formula & symmetry & system & experiment & theory & remark & result \\
\hline
TiNb2Mo & Fm-3m & - & - & r2SCAN+rVV10 & - & DOS near E$_F$ (about ±0.2 eV) 1.439 states/eV per atom; mean carrier speed at the Fermi energy 4.572 10⁵ m/s \\
AgInSe$_2$ & R$\bar{3}$m & +0.75% strain applied along the [1$\bar{1}$00] axis & unstrained AgInSe2 (chalcopyrite, I-42d): band gap = 1.24 eV & HSE06 & doubtful & calculated direct band gap 0.991 eV \\
Au3TaSeTe3 & R3m & - & - & LDA & - & mean atomic volume 28.1 Å^3/atom \\
TaPt2SSe5 & P3m1 & at 1 GPa & - & r2SCAN+D3(BJ) & - & mean atomic volume 20.8 Å^3/atom \\
YCu2P2 & P-3m1 & - & - & PET-MAD-S 1.6 (machine-learned potential) & - & isotropic shear modulus μ (Hill approximation) 56.42 GPa; E$_{VRH}$ 142.6 GPa; C$_{11}$ 177.1 GPa; C$_{12}$ 52.69 GPa; C$_{13}$ 64.68 GPa; C$_{33}$ 189.4 GPa \\
Ca$_6$InGaO$_2$ & Fm$\bar{3}$m & - & - & SOGGA11 & doubtful: the cell and its end members may not have kept one structure & mixing energy relative to Ca$_3$InO and Ca$_3$GaO in the Pm$\bar{3}$m structure 2.110 meV/atom \\
ordered In$_{0.6}$Al$_{0.4}$N & I$\bar{4}$m2 & - & - & r2SCAN & without LO-TO splitting & highest Γ-point phonon frequency 709 cm-1 \\
HgIn$_2$Se$_2$ & R$\bar{3}$m & - & - & r2SCAN & - & directional harmonic mean hole mass ⟨1/m$_h$*⟩⁻¹ 0.281 mₑ \\
BaSrAlNbO$_6$ & F$\bar{4}$3m & - & - & vdW-DF3-opt1 & doubtful: the cell and its end members may not have kept one structure & mixing energy relative to Sr$_2$AlNbO$_6$ and Ba$_2$AlNbO$_6$ in the Fm$\bar{3}$m structure 8.814 meV/atom \\
TlSiO$_3$ & P$\bar{3}$1m & - & - & MS-PBEl & - & formation energy per atom -1.34 eV per atom \\
YScInN3 & P2/m & - & - & r2SCAN+rVV10 & - & calculated E$_g$ 1.46 eV \\
BaZnGe & P$\bar{6}$m2 & - & - & PET-OMat-S (machine-learned potential) & - & formation energy per atom -0.48 eV per atom \\
ordered ZnSe$_{0.375}$Te$_{0.625}$ & P3m1 & - & - & Stillinger-Weber (force field) & - & isotropic shear modulus μ (Hill approximation) 29.50 GPa; E$_{VRH}$ 77.85 GPa; C$_{11}$ 118.9 GPa; C$_{12}$ 57.61 GPa; C$_{13}$ 46.41 GPa; C$_{33}$ 110.4 GPa \\
Ba10LaEu & I4/mmm & - & - & MACE-MPA-0 (machine-learned potential) & - & formation energy per atom 0.06 eV per atom \\
ordered Hf$_{0.5}$Zr$_{0.5}$O$_2$ & P2/c & - & - & PBEsol & - & isotropic shear modulus μ (Hill approximation) 43.50 GPa; E$_{VRH}$ 121.2 GPa; ν$_{VRH}$ 0.394; v$_L$ (polycrystal) 6.130 km s⁻¹; transverse sound velocity v$_t$ of the polycrystalline aggregate 2.567 km s⁻¹ \\
InGa$_4$AlAs$_6$ & P3m1 & - & - & PBEsol & - & Debye temperature from elastic constants 313.2 K \\